Simulation summary

CuAgGa2Se4 (I-4, no. 82) / PET-MAD-S 1.6+D3(BJ) (machine-learned potential) / θD^el: 226.7 K
Si2AsNO (P2_1, no. 4) / SevenNet-0 (machine-learned potential) / θD^el: 371.1 K
In5P2AsSb2 (Imm2) / PET-OMat-S (machine-learned potential) / θD^el: 231.8 K
YSn (P2_1/m, no. 11) / HSE / θD^el: 271.6 K